Computed values

orthorhombic AuCa3Pd3 (Cmcm) by DFT (r2SCAN) => shortest Pd–Pd bond length 2.65 angstrom, Pd–Au nearest-neighbor distance 2.71 angstrom, Ca–Pd nearest-neighbor distance 2.92 angstrom
orthorhombic La2PdSn (Amm2) by DFT (r2SCAN) => average Bader volume of La 25.5 Å³, average Bader volume of Pd 31.5 Å³, average Bader volume of Sn 35.1 Å³
tetragonal Ni4PdPt4 (I4/mmm) by DFT (r2SCAN) => unscreened intraband plasma energy 5.93 eV, lowest principal unscreened plasma frequency 5.80 eV, plasmonic figure of merit −ε′/ε″ at 633 nm 0.75, fraction of incident sunlight absorbed by an opaque specimen 26 %, daylight transmission at 10 nm thickness 19 %, spectral width of the hyperbolic regime 0.00 eV
orthorhombic BiIn4 (Cmce) by r2SCAN+rVV10 => spectral width of the hyperbolic regime 0.00 eV, mean imaginary part of the interband dielectric function from 800 to 2500 nm 73
monoclinic Ag5Ca6Mg (P2/m) by DFT (r2SCAN) => average QTAIM charge of Ca 1.31 e, average QTAIM charge of Mg -0.30 e, average QTAIM charge of Ag -1.51 e
monoclinic LaPt3Si2 (C2/m) by DFT (r2SCAN) => imaginary dielectric function ε_2 (interband only) at 0.5 eV 89, imaginary dielectric function ε_2 (interband only) at 0.75 eV 65, imaginary dielectric function ε_2 (interband only) at 1 eV 49, imaginary dielectric function ε_2 (interband only) at 1.25 eV 33, imaginary dielectric function ε_2 (interband only) at 1.5 eV 22, imaginary dielectric function ε_2 (interband only) at 2 eV 14
orthorhombic CuGa5Rh6 (Cmmm) by DFT (r2SCAN) => mean imaginary part of the interband dielectric function from 800 to 2500 nm 22
rhombohedral Cl6Na2TlY (R-3) by r2SCAN+rVV10 => electron effective mass m* 1.50 m₀
LaFe4Sn6 (I-42m) by DFT (r2SCAN) => La 5d partial density of states at the Fermi level per eV per La atom 0.37, La 4f partial density of states at the Fermi level per eV per La atom 0.11, Fe 3d partial density of states at the Fermi level per eV per Fe atom 0.46, Sn 5s partial density of states at the Fermi level per eV per Sn atom 0.046, Sn 5p partial density of states at the Fermi level per eV per Sn atom 0.26
Cr2Pt9Zn (P4/mmm) by DFT (r2SCAN) => Cr 3d partial density of states at the Fermi level per eV per Cr atom 1.11, Pt 5d partial density of states at the Fermi level per eV per Pt atom 0.93, Zn 3d partial density of states at the Fermi level per eV per Zn atom 0.008
Y3MgAg2 (P4/mmm) by DFT (r2SCAN) => mean atomic volume 25 Å^3/atom
tetragonal Ca2MnP3Rh4 (P-4m2) by DFT (r2SCAN) => largest magnetic moment from the spin density integrated over an atomic sphere 3.56 μB